We ran r2SCAN on tetragonal BaWO4 (remark: doubtful) and found that its structural energy difference relative to the Cmcm form is -93.01 meV/atom. When AgCl [F-43m] is calculated with PBE, the structural energy difference relative to the Cmcm form is -59.75 meV/atom.